Calculated properties

amorphous SiO2 with 4.1 OH/nm², reaction O-[C5H13O2Si]* + MoCl5 → O-MoCl4* + [C5H13O2Si]Cl at a full inhibitor layer of trimethoxy(propyl)silane (bound by Si(nPr)(OMe)3 + H* → SiC5H13O2* + CH4O; 2.8 per nm²), 1.45 nm² supercell, gas pressure 10 Pa by transition-state theory on HSE06-D3(BJ)//r²SCAN+rVV10 (remark: not checked against measurements; an unconfirmed saddle; one patch of a glass that a learned potential made; the separated products may be too high; the slab has a lower form; with estimated vibrations) -> log10 of the net rate per site in s⁻¹, ignoring competing reactions (250 °C) -19.8, log10 of the net rate per site in s⁻¹, ignoring competing reactions (400 °C) -15.5, log10 of the net rate per site in s⁻¹, ignoring competing reactions (550 °C) -12.7